Computed values

tetragonal intermetallic Sc5Rh4Ir [P4/mmm, tetragonal] / DFT (r2SCAN) / N_3d(EF) of Sc in states/(eV·Sc atom) 0.18 / N_4d(EF) of Rh in states/(eV·Rh atom) 0.22 / N_5d(EF) of Ir in states/(eV·Ir atom) 0.24